Zr(CH2)(CH3)Cp2 adsorbed on Al-terminated D023-ZrAl3(110) / rev-vdW-DF2 / shortest Zr–Al bond length between adsorbate and surface 3.48 angstrom / shortest C–Al bond length between adsorbate and surface 2.06 angstrom / r<sub>max</sub>(Zr–C), adsorbate-internal bonds 2.56 angstrom / intramolecular C–C bond length of the adsorbed species 1.42 angstrom